compound, symmetry, method, remark, computed band gap [eV], measured
AcCoO3, "Imma, #74", HSE06 hybrid DFT, -, 2.24, -
Ba2ScNbO6, "P-3m1, #164", r2SCAN meta-GGA, -, 3.14, -
Ba2BiAt, "Fd-3m, #227", HSE06 hybrid DFT, -, 1.35, -
Ca2BeWN4, "I-4, #82", HSE06 hybrid DFT, -, 3.83, -
ScZrTe2, "P6_3/mmc, #194", HSE06 hybrid DFT, -, 0.00, -
KNaNb2O4, "R-3m, #166", HSE06 hybrid DFT, -, 2.27, -
Ho2(BF4)3F3, "C2, #5", HSE06 hybrid DFT, 4f levels left out, 9.79, -
Ag2MgO4, "I4_1/a, #88", HSE06 hybrid DFT, -, 2.38, -
CsZn4AsP2, "P4/mmm, #123", HSE06 with spin-orbit coupling, -, 0.80, -
orthorhombic PdSe2, Pbca, HSE06 hybrid DFT, -, 0.56, band gap = 0.4 eV (thermal gap)
Ra2BaPoO6, "Fm-3m, #225", r2SCAN meta-GGA, -, 2.67, -
Li3Ag4F5, "P-3m1, #164", r2SCAN meta-GGA, -, 0.00, -